DFT results

MACE-MPA-0 (machine-learned potential) predicts that Hf₂Ta₃WC₆ (Cm) has a shear modulus (Hill average) of 221.9 GPa and a Young's modulus (Hill average) of 548.8 GPa.